When Ga5B2N5P2 (R3m) (on the lattice of Al5B2N5P2) is calculated with r²SCAN+rVV10, the avg. NN distance rNN is 1.945 Å and the first-shell ⟨d⟩ at the Ga site is 2.074 Å. When H4Hg2N2BrCl (Pmm2, orthorhombic) (-2.4% biaxial strain in the (001) plane) is calculated with DD-r²SCANH, the calculated minimum direct energy gap is 4.689 eV.